Simulation summary

[PBEsol ΔSCF on r2SCAN+rVV10 geometries] bare monoclinic-phase HfO2 (-111) substrate, N atom (bonded to 2 C and Zr, and to Hf of the surface; N-C 1.46 to 1.47 Å, N-Zr 2.30 Å, N-surface Hf 2.30 Å) of intact adsorbed ZrCp(NMe2)3, adsorption density 0.76 nm⁻² (remark: its lab check passed, but had no case like this): BE(N 1s) relative to E_vac of the surface prior to adsorption (single-line experimental calibration) = 403.07 eV
[r2SCAN-D4/SMD//B3LYP-D4] Al-Sb bond oxidation in an aqueous medium with H2O2 as the oxidizing agent (AlSb represented by an Al(OH)2(H2O)-SbH2 cluster), 3 extra explicit H2O, [etchant] = 1 M, multistep oxidation pathway (remark: this method missed its lab check; the metal has fewer neighbors than in many solids, so may react far more easily than its film; the metal may hold too few waters; ωB97M-V's barriers on metals are below measured ones): free energy of activation ΔG_act (25 °C, max. rise from reactants or any prior minimum) = 22.5 kJ mol⁻¹, log10 of the per-bond transition state theory rate in s⁻¹ at 25 °C in 1 M etchant = 8.9